DFT results

monoclinic Ti$_2$TaO$_6$ (C2/m, No. 12) | r2SCAN+U | net spin moment: 0.00 μB per atom
orthorhombic Ag$_2$SnTeS$_2$ (Cmc2$_1$, No. 36) | r2SCAN+rVV10 | net spin moment: 0.00 μB per atom
NiWO4 (P2/c) | r2SCAN+U+rVV10 | net spin moment: 0.00 μB per atom
monoclinic Ba$_5$Hg (C2/m, No. 12) | r2SCAN (remark: the magnetic order is undecided) | net spin moment: 0.00 μB per atom
Fe3Au (Pm-3m) | r2SCAN | net spin moment: 2.19 μB per atom
orthorhombic SrH$_2$Cl$_4$ (Fdd2, No. 43) | r2SCAN+rVV10 | net spin moment: 0.00 μB per atom
BaGe2 (Pnma) | r2SCAN | net spin moment: 0.00 μB per atom
trigonal Ba$_3$MgTaNbO$_9$ (P3m1, No. 156) | r2SCAN | net spin moment: 0.00 μB per atom
Fe5GaGe2 (I4/mmm) | r2SCAN | net spin moment: 1.68 μB per atom
Li2TiTeO6 (Pnn2) | r2SCAN | net spin moment: 0.00 μB per atom
monoclinic BaPtI$_6$ (C2/c, No. 15) | r2SCAN | net spin moment: 0.00 μB per atom
cubic Y$_3$InN (Pm$\bar{3}$m, No. 221) | r2SCAN | net spin moment: 0.00 μB per atom
tetragonal BeZnSn$_2$As$_4$ (I$\bar{4}$, No. 82) | r2SCAN | net spin moment: 0.00 μB per atom
KNa4Cl5 (C2/m) | r2SCAN+rVV10 | net spin moment: 0.00 μB per atom
Ba3FeSbO7 (I4mm) | r2SCAN+U | net spin moment: 0.00 μB per atom
monoclinic Fe$_2$InO$_4$ (C2/m, No. 12) | r2SCAN | net spin moment: 0.00 μB per atom